ordered ZnSn₀.₅Ge₀.₅As₂ (I4̄, tetragonal) / DFT-PBEsol (remark: without LO-TO splitting) / highest zone-center phonon 255 cm-1
ordered In₀.₄Ga₀.₄Al₀.₂N (R3m, rhombohedral) / GFN1-xTB (tight binding) / bulk modulus 88 GPa
TaW₂Ti (Pm, monoclinic) / DFT-r2SCAN / electron-phonon coupling constant λ 0.535 / electrons' mean free path at 300 K 5.133 nm
AgAlGe (F4̄3m, cubic) / DFT-r2SCAN / computed band gap 0.00 eV
KMgSb (P4/nmm, tetragonal) / DFT-HSE06 / computed band gap 1.87 eV
manganese hexafluorotitanate (MnTiF₆) (R3̄, rhombohedral) / DFT-PBEsol / formation energy -3.02 eV/atom
MoWGe4 (Cmmm), at 9 GPa / DFT-r2SCAN / longest distance from Mo to its first shell of neighbours 2.719 Å / change in volume -4.340 %
AgAuSn₈ (C222, orthorhombic), (100) in-plane biaxial strain of -2% / PET-OMat-S (machine-learned potential) / energy relative to the unstrained cell 3.765 meV/atom / mean in-plane stress, positive in tension -1.131 GPa
gamma-MoC (P-6m2), +2% biaxial strain in the (10-10) plane / DFT-HSE06 / density of states within about 0.2 eV of the Fermi level 0.155 states/eV per atom / mean Fermi velocity 6.102 10⁵ m/s / energy relative to the unstrained cell 20.09 meV/atom / mean in-plane stress, positive in tension 15.98 GPa
ordered PbS₀.₃₇₅Se₀.₁₂₅Te₀.₅ (R3̄m, rhombohedral) / DFT-PBEsol / formation energy -0.45 eV/atom
MgTaRu₂ (Fm3̄m, cubic) / DFT-PBEsol / formation energy -0.29 eV/atom
Pb2MgSnTe4 (R-3m) / MACE-MPA-0 (machine-learned potential) / volume 32.6 Å³/atom
ordered Mg₀.₅Zn₀.₅S (R3m, rhombohedral) / DFT-PBEsol / formation energy -1.10 eV/atom
Sc₄S₃ (R3̄m, rhombohedral) / rVV10 / lowest optical phonon at the zone centre (negative if imaginary) 93.89 cm⁻¹
Cs2K2ZnBi2 (R-3m) / SOGGA / bulk modulus 11 GPa
ordered Cd₀.₅Hg₀.₅Te (P3m1, trigonal) / PET-OMAD-S (machine-learned potential) / volume 34.4 Å³/atom
Ba₂F₅ (Ibam, orthorhombic) / DFT-PBEsol / volume 16.4 Å³/atom
ordered AgGaTe₁.₅S₀.₅ (C2, monoclinic) / DFT-PBEsol / bulk modulus 52 GPa
MgZnSSe (R3m), +3% biaxial strain in the (10-10) plane / DFT (LDA) / volume 22.8 Å³/atom
NiAsTe (P3m1, trigonal) / DFT (LDA) / computed band gap 0.00 eV
ordered Ba₀.₅Sr₀.₅O₂ (Cmmm, orthorhombic) / DFT-r2SCAN / lattice constant a 5.221 Å / lattice constant b 6.766 Å / lattice constant c 5.220 Å / density 5.204 g/cm³ / mean distance to the nearest neighbour 1.870 Å / shortest distance from Sr to its first shell of neighbours 2.637 Å
gallium phosphide (GaP) (Fm3̄m, cubic), using the InP cell parameters / DFT (LDA) / density of states within about 0.2 eV of the Fermi level 0.654 states/eV per atom / mean Fermi velocity 7.631 10⁵ m/s
NiFe5 (P2/m) / EAM (force field) / volume 11.6 Å³/atom
CsNa₂LaBr₆ (R3, rhombohedral) / DFT-HSE06 / computed band gap 5.58 eV
TiInSi (Cmcm, orthorhombic) / DFT-HSE06 / density of states within about 0.2 eV of the Fermi level 0.327 states/eV per atom
ordered TiSSe₀.₅Te₀.₅ (P3m1, trigonal) / DFT (LDA) / density of states within about 0.2 eV of the Fermi level 0.404 states/eV per atom
W₃Mn (Cmmm, orthorhombic) / PBEsol+SOC / computed band gap 0.00 eV
dihafnium silicide (Hf₂Si) (I4/mcm, tetragonal) / mBEEF (remark: doubtful) / density of states within about 0.4 eV of the Fermi level 0.396 states/eV per atom
LiYRhP (F4̄3m, cubic) / PBEsol+DMFT / largest lasting moment of a d shell in the paramagnet 0.000 μB / largest instantaneous moment of a d shell 1.154 μB
GaBNP (Pmc2₁, orthorhombic) / r2SCAN0 / computed band gap 2.24 eV
Al₇P₂N₃Sb₂ (R3m, rhombohedral) / DFT-r2SCAN / volume 17.1 Å³/atom
CdPb₃S₂Se₂ (Pmm2, orthorhombic), using the MgPb₃S₂Se₂ cell parameters / PET-OMAD-S (machine-learned potential) / lowest optical phonon at the zone centre (negative if imaginary) 29.68 cm⁻¹